- Ru2TaTi [#123], (110) surface plane, slab thickness = 4.3 Å: WC (remark: doubtful: it includes the strain energy of another functional's geometry) surface energy 2.6 J/m²
- wurtzite GaP [#186], (11-20) surface plane, slab thickness = 7.7 Å: SevenNet-l3i5 (machine-learned potential) surface energy 0.6 J/m²; vs experiment: GaP (zinc-blende, F-43m): surface energy = 1.9 J/m² ((110) face)
- zinc-blende HgSe [F-43m], (110) surface, 6.5 Å film: rSCAN (remark: doubtful: it includes the strain energy of another functional's geometry) surface energy 0.2 J/m²
- GeSiN2O [#8], (010) surface plane, slab thickness = 7.5 Å: RPBE (remark: doubtful: it includes the strain energy of another functional's geometry) surface energy 1.7 J/m²
- eta2-CuAl [#12], (010) surface plane, slab thickness = 4.0 Å: DFT (LDA) surface energy 1.5 J/m²
- 6H-ZnS, (10-10) surface plane, slab thickness = 4.3 Å: DFT (PBEsol) (remark: doubtful: it includes the strain energy of another functional's geometry) surface energy 0.9 J/m²
- HfY2O5 [#63], (001) surface plane, slab thickness = 5.4 Å: DFT (PBE) surface energy 1.3 J/m²
- Ni2LaGe2 [#139], (100) surface plane, slab thickness = 8.3 Å: AM05 surface energy 1.5 J/m²
- CoPt2Ni3 [C2/m], (100) surface, 19.2 Å film: DFT (PBE) surface energy 1.3 J/m²
- orthorhombic PtSi [#62], (001) surface plane, slab thickness = 11.8 Å: DFT (PBEsol) surface energy 1.7 J/m²
- K2PdO2 [Immm], (010) surface, 10.5 Å film: DFT (r2SCAN) (remark: doubtful: it includes the strain energy of another functional's geometry) surface energy 0.6 J/m²
- Cu [Fm-3m], (111) surface, 6.3 Å film: rSCAN surface energy 1.6 J/m²; vs experiment: Cu (Fm-3m): mean surface energy = 1.7 J/m² (approximate, solid-vapour)